DFT results

We ran r²SCAN on a Ti vacancy in a stack of orthorhombic Hf0.5Zr0.5O2 between TiN(111) electrodes with 5.6 more O per nm² (6-fold N-coordinated site in the electrode, 2.3 Å from interface 1, 6.3×10¹³ cm⁻²) (remark: one site in one model) and found that its shortest distance across the vacancy, N-N is 3.09 Å.
When a Ti vacancy in a stack of monoclinic HfO2(010) between TiN(001) electrodes with 3.7 more O per nm² (6-fold N-coordinated site in the electrode, 4.2 Å from interface 1, 9.4×10¹³ cm⁻²) is calculated with r²SCAN (remark: one site in one model), the shortest distance across the vacancy, N-N is 2.96 Å.